Calculated properties

## reaction Ti(N(CH3)2)4* → Ti(CH3NCH2)(N(CH3)2)3* + H* on Si-terminated C54-TiSi2(111) precovered with 13.2 H per nm², 1.82 nm² cell
optB88-vdW//rev-vdW-DF2 results
remark: the same calculation in rev-vdW-DF2 missed its lab check on clean surfaces' barriers; the layer has a lower arrangement that the search missed; the surface itself rearranges; counts from the reactant's rearranged layer; the search may have missed a lower arrangement of the layer; may include a further rebuilding of the surface
ΔE_TS relative to the clean surface (gas-phase reference for both): 0.41 eV

## reaction Ru(cymene)(tmm)* → Ru(CH2C(CH)CH2)(cymene)* + H* on Ru(0001) precovered with 7.5 O per nm², 1.59 nm² cell, cymene: p-cymene, tmm: trimethylenemethane
RPBE//rev-vdW-DF2 results
remark: the clean surface's value is doubtful
ΔE_TS relative to the clean surface (gas-phase reference for both): 0.25 eV